formula; case; method; remark; result
low-density amorphous structure of InGaZnO4 at 5.24 grams per cubic centimetre; "O atom (bonded to 1 In and 3 Zn; 3.07 Å from the defect) at an O vacancy (charge 0; the missing O was bonded to 1 Ga and 2 Zn; nearest metals Ga at 1.6 Å, Zn at 1.7 Å, Zn at 2.1 Å, Zn at 2.9 Å and Ga at 3.0 Å)"; r²SCAN; "such values missed their lab check; a learned potential made the glass; includes a lasting rearrangement of the glass"; "¹⁷O quadrupole coupling constant (C_Q) 1.92 MHz; asymmetry η_Q of the quadrupole coupling tensor 0.69"
amorphous phase of In-Ga-Zn-O with 1:1:4 cation stoichiometry; O atom (bonded to 1 In and 3 Zn at 1.91 to 2.18 Å), defect-free, quenched sample 3; HSE06 on r2SCAN geometries; "such values missed their lab check; a learned potential made the glass"; ¹⁷O quadrupole coupling constant (C_Q) 2.16 MHz
amorphous Ga-Zn oxide (Ga:Zn = 5:1); "O atom (bonded to 3 Ga; 2.42 Å from the defect) at interstitial H (charge -1; as H on metal; nearest metals Ga at 1.7 Å, Ga at 2.0 Å, Ga at 2.2 Å, Ga at 2.7 Å and Ga at 2.9 Å)"; r²SCAN; "such values missed their lab check; a learned potential made the glass; usually not the lowest form at this charge"; "¹⁷O quadrupole coupling constant (C_Q) 5.81 MHz; asymmetry η_Q of the quadrupole coupling tensor 0.66"
amorphous In-Zn oxide (In:Zn = 5:1); "O atom (bonded to 3 In; 3.71 Å from the defect) at interstitial H (charge -1; as a hydroxyl; nearest metals In at 2.4 Å, In at 2.6 Å, In at 2.6 Å, In at 2.9 Å and In at 3.0 Å)"; HSE06 on r2SCAN geometries; "such values missed their lab check; a learned potential made the glass; it may ionize in a larger cell; metals trap two of the electrons, and in HSE06 such forms are almost never as stable as charge +1; includes a lasting rearrangement of the glass"; ¹⁷O quadrupole coupling constant (C_Q) 5.74 MHz
a-In-Ga-O (cation ratio In:Ga = 1:1); "O atom (bonded to 2 In and 1 Ga; 2.87 Å from the defect) at interstitial H (charge -1; as H on metal; nearest metals Ga at 1.8 Å, In at 2.0 Å, In at 2.7 Å, In at 3.1 Å and In at 3.4 Å)"; r²SCAN; "such values missed their lab check; a learned potential made the glass; usually not the lowest form at this charge; includes a lasting rearrangement of the glass; the sign means little, as η is near 1"; "¹⁷O quadrupole coupling constant (C_Q) -3.36 MHz; asymmetry η_Q of the quadrupole coupling tensor 0.93"
a-In-Ga-O (cation ratio In:Ga = 3:1); "O atom (bonded to 4 In; 3.07 Å from the defect) at an O vacancy holding one H (charge +1; as H on metal; the missing O was bonded to 3 In; nearest metals In at 2.0 Å, In at 2.1 Å, In at 2.2 Å, In at 3.7 Å and In at 3.7 Å)"; HSE06 on r2SCAN geometries; "such values missed their lab check; a learned potential made the glass"; ¹⁷O quadrupole coupling constant (C_Q) -2.74 MHz
amorphous In-Ga-Zn oxide (In:Ga:Zn = 1:2:1); "O atom (bonded to 4 Ga; to 3 Ga without the defect; 2.60 Å from the defect) at interstitial H (charge -1; as H on metal; nearest metals Zn at 1.7 Å, Ga at 1.9 Å, Ga at 2.5 Å, Ga at 2.8 Å and Zn at 3.1 Å)"; HSE06 on r2SCAN geometries; "such values missed their lab check; a learned potential made the glass; usually not the lowest form at this charge; includes a lasting rearrangement of the glass"; ¹⁷O quadrupole coupling constant (C_Q) 4.69 MHz
amorphous In-Ga-Zn oxide (In:Ga:Zn = 2:1:1); "O atom (bonded to 1 In, 2 Ga and 1 Zn; 3.93 Å from the defect) at interstitial H (charge -1; as a hydroxyl; nearest metals Ga at 2.4 Å, In at 2.7 Å, In at 2.9 Å, Zn at 2.9 Å and In at 3.1 Å)"; HSE06 on r2SCAN geometries; "such values missed their lab check; a learned potential made the glass; the structure isn't a minimum in HSE06; it may ionize in a larger cell; metals trap two of the electrons, and in HSE06 such forms are almost never as stable as charge +1; includes a lasting rearrangement of the glass; the sign means little, as η is near 1"; ¹⁷O quadrupole coupling constant (C_Q) -4.37 MHz
a-In-Ga-O (cation ratio In:Ga = 1:2); "O atom (bonded to 3 Ga; 1.79 Å from the defect) at an O vacancy holding two H (charge +2; as one H on metal and a hydroxyl; the missing O was bonded to 1 In and 2 Ga; nearest metals Ga at 1.8 Å, In at 2.1 Å, Ga at 2.2 Å, In at 3.3 Å and Ga at 3.6 Å)"; LAK on r2SCAN geometries; "such values missed their lab check; a learned potential made the glass; the structure isn't a minimum in HSE06"; ¹⁷O quadrupole coupling constant (C_Q) -4.04 MHz
amorphous phase of In-Ga-Zn-O with 5:1:3 cation stoichiometry; "O atom (bonded to 2 In and 1 Ga; 3.79 Å from the defect) at an O vacancy holding one H (charge +1; as H on metal; the missing O was bonded to 3 In and 1 Zn; nearest metals Zn at 1.6 Å, In at 2.1 Å, In at 2.6 Å, Zn at 3.0 Å and In at 3.0 Å)"; LAK on r2SCAN geometries; "such values missed their lab check; a learned potential made the glass"; ¹⁷O quadrupole coupling constant (C_Q) 3.39 MHz
amorphous In-Ga-Zn oxide (In:Ga:Zn = 2:1:2); "O atom (bonded to 1 In and 3 Zn; 3.07 Å from the defect) at an O vacancy holding one H (charge -1; as H on metal; the missing O was bonded to 1 In, 1 Ga and 2 Zn; nearest metals Ga at 1.5 Å, In at 1.9 Å, Zn at 2.2 Å, In at 3.0 Å and In at 3.6 Å)"; r²SCAN; "such values missed their lab check; a learned potential made the glass; metals trap two of the electrons, and in HSE06 such forms are almost never as stable as charge +1"; "¹⁷O quadrupole coupling constant (C_Q) -1.54 MHz; asymmetry η_Q of the quadrupole coupling tensor 0.67"
amorphous phase of In-Ga-Zn-O with 2:3:1 cation stoichiometry; "O atom (bonded to 1 In and 2 Ga; 2.35 Å from the defect) at an O vacancy holding one H (charge -1; as H on metal; the missing O was bonded to 1 In and 2 Ga; nearest metals Ga at 1.6 Å, Ga at 2.2 Å, In at 2.5 Å, Ga at 2.7 Å and Ga at 3.5 Å)"; HSE06 on r2SCAN geometries; "such values missed their lab check; a learned potential made the glass; it may ionize in a larger cell; metals trap two of the electrons, and in HSE06 such forms are almost never as stable as charge +1"; ¹⁷O quadrupole coupling constant (C_Q) 5.90 MHz
amorphous phase of In-Ga-Zn-O with 1:3:6 cation stoichiometry; "O atom (bonded to 2 In and 2 Zn; 3.08 Å from the defect) at an O vacancy (charge +2; the missing O was bonded to 2 In, 1 Ga and 1 Zn; nearest metals In at 2.0 Å, Zn at 2.2 Å, Ga at 2.3 Å, In at 2.7 Å and Zn at 3.3 Å)"; LAK on r2SCAN geometries; "such values missed their lab check; a learned potential made the glass; includes a lasting rearrangement of the glass"; ¹⁷O quadrupole coupling constant (C_Q) -1.29 MHz
amorphous In-Ga-Zn oxide (In:Ga:Zn = 4:2:3); "O atom (bonded to 4 In; 2.46 Å from the defect) at an O vacancy holding two H (charge 0; as two H on metals; the missing O was bonded to 3 In; nearest metals In at 1.9 Å, In at 2.2 Å, In at 2.3 Å, Zn at 2.9 Å and Zn at 3.2 Å)"; HSE06 on r2SCAN geometries; "such values missed their lab check; a learned potential made the glass"; ¹⁷O quadrupole coupling constant (C_Q) 3.33 MHz
a-In-Zn-O (cation ratio In:Zn = 2:1); "O atom (bonded to 2 In and 1 Zn; 3.87 Å from the defect) at an O vacancy (charge 0; the missing O was bonded to 3 In; nearest metals In at 1.7 Å, In at 1.8 Å, In at 2.8 Å, In at 3.3 Å and In at 3.7 Å)"; r²SCAN; "such values missed their lab check; a learned potential made the glass"; "¹⁷O quadrupole coupling constant (C_Q) 4.87 MHz; asymmetry η_Q of the quadrupole coupling tensor 0.63"
amorphous phase of In-Ga-Zn-O with 2:2:1 cation stoichiometry; O atom (bonded to 2 Ga and 1 Zn at 1.84 to 1.92 Å), defect-free, quenched sample 1; r²SCAN; "such values missed their lab check; a learned potential made the glass"; "¹⁷O quadrupole coupling constant (C_Q) 5.01 MHz; asymmetry η_Q of the quadrupole coupling tensor 0.85"